{"compound": "In2Sc4O9", "space_group": "P-3c1, No. 165", "system": "substitutional Sn impurity at the In site (SnIn)", "method": "HSE06", "(+1/-1) charge transition level above the VBM [eV]": 4.36, "(+1/-1) charge transition level below the CBM [eV]": 1.07}
{"compound": "GaZn2AgS4", "space_group": "I-42m, No. 121", "system": "(101) slab, terminated by half a layer of Ag over S", "method": "r²SCAN", "isotropic part of the surface stress tensor (positive for tension) [N/m]": -0.2}
{"compound": "lapieite (NiCuSbS3)", "system": "Ni on the Sb site (NiSb)", "method": "r²SCAN with HSE06 band edges", "remark": "further charges may be stable", "number of unpaired spins in charge state 0": 1, "number of unpaired spins in charge state -1": 2}
{"compound": "MoxMn1−xO2 (x = 0.75)", "space_group": "P4_2/mnm, No. 136", "system": "chemically disordered alloy", "method": "r²SCAN+U", "average first-neighbour Mo–O interatomic distance [Å]": 2.01, "average first-neighbour Mn–O interatomic distance [Å]": 2.06}
{"compound": "4H-carborundum", "system": "carbon–silicon divacancy (VC–VSi)", "method": "HSE06", "remark": "shallow levels aren't counted", "maximum stable defect charge q [e]": 1, "lowest charge at which the defect is stable [e]": -3}
{"compound": "HfZnN2", "space_group": "P3m1, No. 156", "system": "(11-20) slab, terminated by HfZnN2 over HfZnN2", "method": "r²SCAN", "depth of empty surface states below the conduction band minimum [eV]": 0.23, "isotropic part of the surface stress tensor (positive for tension) [N/m]": 0.5}
{"compound": "Ba3AlF9", "space_group": "Pnma", "system": "Si on Al's site", "method": "r²SCAN with HSE06 band edges", "emission FWHM at 300 K for hole capture in charge state -3 [eV]": 0.71}
{"compound": "Sr(SCN)2 (strontium thiocyanate)", "space_group": "C2/c, No. 15", "system": "substitutional F impurity at the S site (FS)", "method": "DD-RSH-CAM", "(+1/-1) charge transition level above the VBM [eV]": 2.01, "(+1/-1) charge transition level below the CBM [eV]": 4.51}
{"compound": "2H-moly disulfide", "system": "F–Re defect pair (FS–ReMo)", "method": "HSE06", "(+1/0) charge transition level above the VBM [eV]": 0.34, "(+1/0) charge transition level below the CBM [eV]": 1.10, "(0/-1) charge transition level above the VBM [eV]": 1.40, "(0/-1) charge transition level below the CBM [eV]": 0.04}
{"compound": "SrThBr6", "space_group": "Pmma", "system": "Tm on Th's site, in the growth that favours it most", "method": "r²SCAN+rVV10 with HSE06 band edges", "remark": "further charges may be stable", "formation energy at the VBM for charge state 0 [eV]": 1.68, "formation energy at the VBM for charge state -1 [eV]": 2.65}
{"compound": "VGaO3", "space_group": "P6_3/mmc, No. 194", "system": "(0001) slab, terminated by half a layer of GaO over O", "method": "r²SCAN+U", "local magnetic moment of the topmost V atoms [Bohr magnetons]": 1.58}
{"compound": "CdMgGe2As4", "space_group": "I-4, No. 82", "system": "Cd vacancy (VCd), in the growth limit that most favours this defect", "method": "r²SCAN+rVV10 with HSE06 band edges", "remark": "further charges may be stable", "formation energy at the VBM for charge state +2 [eV]": 2.19, "formation energy at the VBM for charge state +1 [eV]": 2.41, "formation energy at the VBM for charge state 0 [eV]": 2.41, "formation energy at the VBM for charge state -1 [eV]": 2.44, "formation energy at the VBM for charge state -2 [eV]": 2.69}
{"compound": "Zn2BaSi2O7", "space_group": "Cmcm, No. 63", "method": "r²SCAN", "formation enthalpy [eV per atom]": -2.7}
{"compound": "Al4BaO7", "space_group": "Pnma, No. 62", "system": "neutral O vacancy (VO), Wyckoff 4c, x = 0.34, y = 0.25, z = 0.71, oxygen-rich", "method": "r²SCAN", "formation enthalpy [eV]": 6.2}
{"compound": "ordered Hg0.5Cd0.5O", "space_group": "R-3m, No. 166", "system": "substitutional Ni impurity at the Cd site (NiCd)", "method": "r²SCAN with HSE06 band edges", "number of unpaired spins in charge state +2": 0.00, "number of unpaired spins in charge state +1": 1, "number of unpaired spins in charge state 0": 2}
{"compound": "Ti2In2O7", "space_group": "C2/m, No. 12", "system": "neutral In vacancy (VIn), In-rich regime", "method": "r²SCAN", "formation enthalpy [eV]": 8.8}